Computed values

| formula | symmetry | case | functional | remark | result |
|---|---|---|---|---|---|
| monoclinic Mg2La8In (001) | #12 | 7.6 Å slab | SOGGA | - | WF 2.96 eV |
| orthorhombic Na2PbI4 | #65 | - | HSE | - | calculated maximum gap around the Fermi energy 3.596 eV; calculated occupied-unoccupied gap 3.596 eV |
| orthorhombic BaIrIn2 (001) | #63 | 16.1 Å slab | BEEF-vdW | - | electronic DOS in a window of about ±0.2 eV centered on the Fermi energy 0.559 states/eV per atom |
| KCNS | - | film, in (010) orientation,, around 13 angstroms thick, outermost sulfur swapped out for selenium | GGA-PBEsol | - | ionization energy 5.90 eV |
| BaPt | P63/mmc | (11-20) surface, 12.5 Å film | r²SCAN | - | specific surface energy 0.73 J/m² |
| monoclinic SnGe9Si2 | #8 | neutral Si-on-Ge antisite (site 8 of 9), 36-atom cell, chemical potentials of the pure elements | r2SCAN+SOC | doubtful: it includes the strain energy of another functional's geometry | defect formation energy 0.04 eV |
| orthorhombic SrPtH4 | #71 | neutral Cu at an interstitial site, 36-atom host supercell | HSE12s | doubtful | total magnetic moment per cell 0.000 Bohr magnetons; largest atomic spin magnetic moment 0.000 Bohr magnetons |
| Mg4Pd3In | P4/mmm | Sn substituting for Mg, 1 in 16 | r²SCAN | - | electronic DOS in a window of about ±0.4 eV centered on the Fermi energy 0.320 states/eV per atom |
| monoclinic ordered LiSr0.5Ca0.5MgSiN3 | #5 | - | GGA-PBEsol | - | density ρ 3.285 g/cm³; mean nearest-neighbor separation 1.943 Å; unit-cell parameter a 5.626 Å; lattice parameter b 9.890 Å; c 6.053 Å; angle between the a and c axes of the conventional cell 97.37 ° |
| monoclinic Ni2PtF8 | #12 | - | GGA-PBEsol | not the ground state; doubtful | directionally averaged hole effective mass (harmonic mean) 6.719 m_e |
| Y2Au2Pb | - | film, in (100) orientation,, around 8 angstroms thick, outermost gold swapped out for cadmium | HSE | doubtful: this k-mesh is coarse for a metal | WF 3.63 eV |
| orthorhombic CuGa3AsPTe2 | #24 | - | HSE | - | mean atomic volume 24.4 Å³ per atom |
| tetragonal NiZrGeAs (100) | #129 | 7.4 Å slab | GGA-PBEsol | - | electronic DOS in a window of about ±0.2 eV centered on the Fermi energy 0.810 states/eV per atom |
| CaCuO2 | P4/mmm | Ga substituting for Cu, 1 in 8 | GGA-PBEsol | - | substitution energy -1.77 eV |
| tetragonal HfZrAg | #107 | Ti dopant on a Zr site, 1 of 9 replaced | PET-OMat-S (machine-learned potential) | - | substitution energy 0.27 eV |
| rhombohedral MgCrO3 | #148 | Ga dopant on a Cr site, 1 of 8 replaced | HSE | - | electronic DOS in a window of about ±0.4 eV centered on the Fermi energy 0.000 states/eV per atom; total magnetic moment per cell 13 Bohr magnetons; largest atomic spin magnetic moment 1.748 Bohr magnetons |